Calculated properties

We ran PBEsol on HSE06 geometries on Li on Mg's site next to N on O's site in MgO (space group Fm-3m) (charge +1, spin 1/2, about C1 symmetry, nucleus: Mg with 5 O at 2.04 to 2.12 Å and 1 N at 2.32 Å, 2.32 Å from the atom with the most spin, mean of 2 alike) (remark: this charge is never the stable one) and found that its quadrupole coupling eQVzz/h of ²⁵Mg is 5.43 MHz and its net spin on the atom (in its Voronoi cell) is 0.025 electrons.